{"formula": "Rh6SrSi3As", "sg": "#187", "xc": "r2SCAN meta-GGA", "mean net atomic charge of Sr from Bader analysis [e]": 1.35, "mean net atomic charge of Rh from Bader analysis [e]": -0.52, "mean net atomic charge of Si from Bader analysis [e]": 0.54, "mean net atomic charge of As from Bader analysis [e]": 0.15}
{"formula": "MnDy2BaO5", "sg": "#62", "xc": "r²SCAN+U", "mean net atomic charge of Ba from Bader analysis [e]": 1.53, "mean net atomic charge of Dy from Bader analysis [e]": 2.14, "mean net atomic charge of Mn from Bader analysis [e]": 1.40, "mean net atomic charge of O from Bader analysis [e]": -1.44}
{"formula": "IrAgO3", "sg": "#2", "xc": "r2SCAN meta-GGA", "mean net atomic charge of Ag from Bader analysis [e]": 0.77, "mean net atomic charge of Ir from Bader analysis [e]": 1.97, "mean net atomic charge of O from Bader analysis [e]": -0.91}
{"formula": "Co2Sc6Ge", "sg": "#71", "xc": "r2SCAN meta-GGA", "mean net atomic charge of Sc from Bader analysis [e]": 1.22, "mean net atomic charge of Co from Bader analysis [e]": -2.28, "mean net atomic charge of Ge from Bader analysis [e]": -2.34}